DFT results

compound; symmetry; case; measured; method; remark; result
1T-stannic selenide; -; +3% shear deformation between [11-20] and [1-100]; unstrained SnSe2 (trigonal, P-3m1): band gap 0.97 eV; DD-r2SCANH; -; computed band gap 1.43 eV
Cu2HgGeS2Te2; #5; +2% biaxial (010) strain at constant perpendicular cell length; -; LDA; -; computed band gap 0.00 eV
Mg2BeHgTe4; #111; -; -; LDA; doubtful: it includes the strain energy of another functional's geometry; energy of mixing from Be3HgTe4 and Mg3HgTe4 in the P-43m structure 11.55 meV/atom
Ta3Ru; Pm-3n; -; -; r2SCAN; -; bulk modulus 244 GPa
InGa3BNP4; #8; -; -; PBEsol; -; volume 17.2 Å³ per atom
Ti6HfAl; #187; -; -; r2SCAN; -; density of states within about 0.2 eV of the Fermi level 0.814 states/eV per atom
HfZr3In2; P-3m1; -; -; r2SCAN; -; "density of states within about 0.4 eV of the Fermi level 0.956 states/eV per atom; highest zone-centre vibration of the computed cell 209.1 cm⁻¹; energy of mixing from Zr2In and Hf2In in the P63/mmc structure 1.458 meV/atom"
L12 NiAu3; Pm-3m; -; -; PBEsol; -; formation energy 0.08 eV per atom